DFT results

LDA run on B1 yttrium(III) nitride, (110) slab, film 6.9 angstroms in thickness (remark: doubtful: it includes the strain energy of another functional's geometry) finished: surface energy = 2.3 J/m2